1. MnCoNi₂ (Pmmm), -1% uniaxial strain along [001]: MEAM (force field) energy difference ΔE with respect to the unstrained lattice 0.717 meV atom⁻¹, σ_uniaxial (tensile > 0) -2.064 GPa
2. Fe7Ni (C2/m), +1.6% uniaxial strain along [100]: EAM (force field) energy difference ΔE with respect to the unstrained lattice 2.941 meV atom⁻¹, σ_uniaxial (tensile > 0) 4.920 GPa
3. Ge2BiSbS5 (Cm), -1% uniaxial strain along [001]: PET-OMat-S (machine-learned potential) energy difference ΔE with respect to the unstrained lattice 1.019 meV atom⁻¹, σ_uniaxial (tensile > 0) 0.687 GPa
4. Ruddlesden–Popper Li₂SrNb₂O₇ (I4/mmm), +2% biaxial strain in the (001) plane, other dimensions held: PET-OMat-S (machine-learned potential) energy difference ΔE with respect to the unstrained lattice 11.30 meV atom⁻¹, avg. in-plane stress (+ = tension) 6.979 GPa
5. pyrochlore Dy₂Hf₂O₇, +1.5% uniaxial strain along [110]: PBEsol (remark: doubtful) energy difference ΔE with respect to the unstrained lattice -10.56 meV atom⁻¹
6. Zr₅C₂N₃ (C2/m), +5.4% shear strain between [010] and [100]: SevenNet-0 (machine-learned potential) energy difference ΔE with respect to the unstrained lattice 16.35 meV atom⁻¹, shear stress τ 7.714 GPa
7. lithium zirconium nitride (Li₂ZrN₂) (P-3m1), +1.5% uniaxial strain along [11-20]: PET-OMat-S+D3(BJ) (machine-learned potential) energy difference ΔE with respect to the unstrained lattice 2.364 meV atom⁻¹, σ_uniaxial (tensile > 0) 5.079 GPa
8. WMo₃S₄Se₄ (Cm), +1.5% uniaxial strain along [001]: MACE-MPA-0+D3(BJ) (machine-learned potential) energy difference ΔE with respect to the unstrained lattice 1.921 meV atom⁻¹, σ_uniaxial (tensile > 0) 2.078 GPa